Computed values

compound	system	method	remark	result
bare TiN(100)	reaction Si2Cl6 → SiCl3* + SiCl3* at a full inhibitor layer of butanethiol (bound by BuSH → C4H9S* + ½ H2; 5.6 per nm²), less one molecule per cell,, 1.78 nm² cell	rev-vdW-DF2//r2SCAN+rVV10	not checked against measurements; from a constrained structure, not a true saddle; the reference layer relaxed to a lower form	saddle-point energy relative to the isolated reactants 3.04 eV; Ea from the adsorbed state 3.45 eV; transition-state energy difference between the inhibited and uninhibited surfaces (inhibited − uninhibited, each at its best site) 5.33 eV
amorphous SiO2 with 4.1 OH per nm²	reaction O-H* + MoCl5 → O-MoCl4* + HCl at a full inhibitor layer of (dimethylamino)dimethyl(3,3,3-trifluoropropyl)silane (bound by SiMe2(C2H4CF3)(NMe2) + H* → SiC5H10F3* + C2H7N; 2.1 per nm²), less one molecule per cell,, 1.45 nm² cell, gas at 10 Pa	transition-state theory on rev-vdW-DF2//r2SCAN+rVV10	not checked against measurements; one patch of a glass that a learned potential made; the slab has a lower form; with estimated vibrations	Arrhenius activation energy at 400 °C, relative to the adsorbed state 0.80 eV; log10 of the rate constant from the adsorbed state in s⁻¹ at 400 °C 7.2; log10 kr (reverse reaction, kr in s⁻¹) at 400 °C 8.5; log10 of the fraction of impinging molecules that react at 400 °C -5.3
monoclinic HfO2(-111) hydroxylated to 2.3 OH/nm² at terminal sites and 2.3 OH/nm² at bridging sites	HfCl4 adsorbed on a full inhibitor layer of (dimethylamino)trimethylsilane (bound by SiMe3(NMe2) + H* → SiC3H9* + C2H7N; 3.1 per nm²), 1.31 nm² cell	transition-state theory on HSE06-D3(BJ)//r2SCAN+rVV10	not checked against measurements; with estimated vibrations	log10(k_des/s⁻¹) for molecular desorption at 150 °C 12.4
bare W(110)	isopropoxodimethylaluminium adsorbed on a full inhibitor layer of butanethiol (bound by BuSH → C4H9S* + ½ H2; 6.1 per nm²), less one molecule per cell,, 1.48 nm² cell, gas at 10 Pa	transition-state theory on r2SCAN+rVV10	not checked against measurements; the reference layer relaxed to a lower form; with estimated vibrations	log₁₀ of the equilibrium fractional surface coverage of the undissociated molecule at 250 °C, reactions excluded -8.8
bare Ru(0001) surface	reaction Hf(NMe2)4 → Hf(NMe2)3* + NMe2* (Hf(NMe2)4 = tetrakis(dimethylamido)hafnium) at a full inhibitor layer of CF3C2H4SH (bound by CF3C2H4SH → C3H4SF3* + ½ H2; 5.7 per nm²), 1.57 nm² cell	rev-vdW-DF2//r2SCAN+rVV10	not checked against measurements; a surface atom is drawn up, over an unknown barrier; from a constrained structure, not a true saddle; the inhibitors move aside, over an unknown barrier	saddle-point energy relative to the isolated reactants 7.14 eV; Ea from the adsorbed state 7.58 eV; transition-state energy difference between the inhibited and uninhibited surfaces (inhibited − uninhibited, each at its best site) 9.70 eV